DFT results

Ta5Nb2MoC8 (C2/m) was studied in DFT (PBEsol), where its D(E) averaged from about 0.4 eV below to about 0.4 eV above E_F equals 0.330 states/eV per atom.
A (101)-oriented surface of Ba2Cu3BiO6 (#123) (11.0 Å slab) was studied in TM, where its D(E) averaged from about 0.2 eV below to about 0.2 eV above E_F equals 0.413 states/eV per atom.
A substitutional carbon impurity at the oxygen site (site 1 of 2) in Rh2O3(II)-type diiron trioxide (#60) (substitution level 1/24) was studied in r²SCAN+rVV10, where its highest spin magnetic moment among all atomic sites equals 3.988 μ_B.
A substitutional ruthenium impurity at the calcium site in cubic pyrochlore calcium pyroniobate (substitution level 1/8) was studied in DFT-LDA, where its total magnetic moment per cell equals 4.032 μ_B and its highest spin magnetic moment among all atomic sites equals 3.023 μ_B.
Si substituting for Sb (site 3 of 7) in In2Ga5Sb7 (Cm) (1 in 21) was studied in HSE06 hybrid DFT, where its computed largest spacing between adjacent energy levels near the Fermi level equals 0.240 eV and its computed E_gap (HOMO-LUMO) equals 0.000 eV.
Within r²SCAN+SOC, a neutral tungsten antisite on the ruthenium site in W2Ru3Ir3 (#187) (pure-element reservoirs, 24-atom supercell) (remark: doubtful: it includes the strain energy of another functional's geometry) is found to have a formation energy of 0.88 eV.
Within DFT (PBEsol), Zn2GeSi2O8 (#12) is found to have a mean atomic volume of 10.9 Å³ per atom.
A (110)-oriented surface of Ba2SrZn (#99) (5.7 Å slab) was studied in vdW-DF2, where its D(E) averaged from about 0.2 eV below to about 0.2 eV above E_F equals 1.416 states/eV per atom.